DFT results

A neutral Zr-on-Li antisite defect (Zr(Li)) (site 2 of 2) in monoclinic Rb2Li2ZrTe4 (C2, #5) (relative to the pure elements, supercell of 36 atoms) was studied in MACE-MPA-0+D3(BJ) (machine-learned potential), where its E_form equals 1.05 eV.

monoclinic AgGaOS (P21/c, #14) was studied in HLE17, where its CBM effective mass equals 0.36 m₀.

Cd substituting for In (Cd(In)) in hexagonal Mg4Pt2InAl (P-6m2, #187) (1 in every 4 substituted) was studied in GGA-PBEsol, where its density of electronic states g(E) within roughly 0.4 eV on either side of the Fermi level equals 0.329 states/eV per atom.

Be substituting for Si (Be(Si)) in rutile-type SiO2 (1 in every 16 substituted) was studied in GGA-PBEsol, where its substitution energy equals 5.16 eV.

Within rev-vdW-DF2, orthorhombic HgSnSe (Cmme, #67) is found to have a length of lattice vector a of 5.989 angstrom, a unit-cell parameter b of 6.076 angstrom and a unit cell dimension c of 8.977 angstrom.

Within GGA-PBEsol, monoclinic Zr2VN2 (C2/m, #12) is found to have a density of electronic states g(E) within roughly 0.2 eV on either side of the Fermi level of 0.406 states/eV per atom.

Ni substituting for Co (next to 6 Co, 1 Mg and 7 Ti) in MgTi3Co4 (R-3m) (1 in 16) was studied in r²SCAN, where its density of electronic states g(E) within roughly 0.4 eV on either side of the Fermi level equals 0.398 states/eV per atom, its electron spin polarization in an energy window around EF equals 64.49 %, its net spin magnetization integrated over the cell equals 9.083 Bohr magnetons and its maximum site-projected spin moment equals 1.233 Bohr magnetons.

Within HSE, VIr2Co (P4/mmm) is found to have a density of electronic states g(E) within roughly 0.4 eV on either side of the Fermi level of 0.372 states/eV per atom.

Within HSE, Ga substituting for Pb (Ga(Pb)) in hexagonal Ca5Pb3 (P63/mcm, #193) (1 in every 12 substituted) is found to have a density of electronic states g(E) within roughly 0.4 eV on either side of the Fermi level of 0.427 states/eV per atom.

monoclinic Na4SiCN4 (C2/m, #12) was studied in TASK, where its CBM effective mass equals 0.74 m₀.

Within r²SCAN, the (100) surface plane of monoclinic Ti2Mo3 (C2/m, #12) (6.3 Å slab) is found to have a surface energy γ of 2.50 J/m^2.

Within r2SCAN+SOC, Pb substituting for Sn in CdSnPSb (P1) (1 in 10) (remark: doubtful: it includes the strain energy of another functional's geometry) is found to have a substitution energy of 0.56 eV.

The (101) surface plane of tetragonal BaSr2Fe2O6 (I4/mmm, #139) (11.3 Å slab) was studied in GGA-PBEsol (remark: not the ground state), where its vacuum work function equals 3.30 eV.

Within GAM, the (11-20) surface of Hg3ZnSe2Te2 (R3m) (4.4 Å film) is found to have an ionization energy of 5.23 eV.

Within HSE12s, a (110) slab of NiSe (thickness ~9 Å, Te replacing the outermost Se atoms) is found to have a density of electronic states g(E) within roughly 0.2 eV on either side of the Fermi level of 0.572 states/eV per atom.

Cr substituting for Zn in chalcopyrite ZnGeP2 (I-42d) (1 in 8) was studied in GGA-PBEsol, where its net spin magnetization integrated over the cell equals 4 Bohr magnetons and its maximum site-projected spin moment equals 2.910 Bohr magnetons.

orthorhombic Cu2SiSSe2 (Cmc21, #36) was studied in HSE, where its formation energy equals -0.47 eV atom⁻¹.

The (10-10) surface plane of hexagonal MnFeAs (P-62m, #189) (10.7 Å slab) was studied in r²SCAN, where its vacuum work function equals 4.28 eV.

monoclinic LaSbO4 (C2/c, #15) was studied in HSE, where its mean atomic volume equals 13.9 A^3/atom.

Within DFT-LDA, Sc2PtPd (Fm-3m) is found to have a density of electronic states g(E) within roughly 0.2 eV on either side of the Fermi level of 0.685 states/eV per atom and an avg. Fermi velocity vF of 5.594 10⁵ m/s.

Re substituting for In in zinc-blende InAs (F-43m) (1 in 16) was studied in GGA-PBEsol, where its substitution energy equals 3.00 eV.

The (001) surface plane of orthorhombic Pu2Pt (Pnma, #62) (13.8 Å slab) was studied in GGA-PBEsol, where its vacuum work function equals 3.10 eV.

Within HISS, Au substituting for Pt (site 1 of 3) in Sr2HfPt4Ge3 (C222) (1 in 12) is found to have a density of electronic states g(E) within roughly 0.4 eV on either side of the Fermi level of 0.388 states/eV per atom.

tetragonal Zr3Ti2Ag (P4/mmm, #123) was studied in mTASK, where its density of electronic states g(E) within roughly 0.2 eV on either side of the Fermi level equals 0.981 states/eV per atom.

Within HSE, Br substituting for P (Br(P)) in tetragonal TaP (I41md, #109) (1 in every 18 substituted) (remark: doubtful: it includes the strain energy of another functional's geometry) is found to have a substitution energy of 3.57 eV.

Within HSE, Si substituting for P (Si(P)) in monoclinic ordered InP0.25As0.75 (Pm, #6) (1 in every 4 substituted) is found to have a calculated width of the largest electronic gap close to EF of 0.587 eV and a calculated energy separation between the highest filled and lowest empty states of 0.000 eV.

Sr substituting for La (14-fold site) in La2Pd3NiGa2 (P3m1) (1 in 8) was studied in HSE, where its density of electronic states g(E) within roughly 0.4 eV on either side of the Fermi level equals 0.451 states/eV per atom.

tetragonal LiYS2 (I41/amd, #141) was studied in HSE, where its formation energy equals -2.04 eV atom⁻¹.

Nb2WMo2S10 (Cm) was studied in PET-MAD-S 1.6 (machine-learned potential) (remark: doubtful: it includes the strain energy of another functional's geometry), where its formation energy equals -1.09 eV atom⁻¹.

The (10-10) surface plane of hexagonal ScV2B6 (P6/mmm, #191) (4.5 Å slab) was studied in MVS, where its density of electronic states g(E) within roughly 0.2 eV on either side of the Fermi level equals 0.531 states/eV per atom.

Vanadium substituting for Ge in rhombohedral GeTe (1 in every 16 substituted) was studied in r²SCAN (remark: doubtful), where its substitution energy equals -0.55 eV.

A neutral Cl self-interstitial (Cl(i)) in tetragonal Fr2TaSCl5 (I4mm, #107) (cell size N_atoms = 36) was studied in r²SCAN, where its net spin magnetization integrated over the cell equals 1 Bohr magnetons and its maximum site-projected spin moment equals 0.533 Bohr magnetons.